Computed values

formula & symmetry & functional & result \\
\hline
La2Pt3CuAs4 & P-4m2 & DFT (r2SCAN) & unscreened free-carrier plasma energy ħω_p 3.52 eV; minimum Drude plasma frequency over polarization directions 2.36 eV; ħω of the lowest plasmon 14.83 eV; solar absorptance αs (opaque) 47 %; visible light transmittance of a 10 nm film 28 %; spectral extent of optical hyperbolicity 0.00 eV \\
Fe2Rb3Se4 & Pnma, #62 & r2SCAN+rVV10 & electric field gradient Vzz at Fe 7.56 ×10²¹ V/m²; asymmetry parameter η of the Fe EFG tensor 0.52 \\
Ru5TaZr2Si2 & P4/mbm, #127 & DFT (r2SCAN) & magnitude of the Ta quadrupole coupling constant 107 MHz; highest zero-field quadrupole resonance frequency of the Ta nuclei 23.0 MHz; electric field gradient Vzz at Si -0.76 ×10²¹ V/m²; asymmetry parameter η of the Si EFG tensor 0.28 \\
Na2ZrTeSe2 & C2/m & r2SCAN+rVV10 & barycentre of the filled part of the Se 4p band referenced to the valence band edge Ev -2.42 eV \\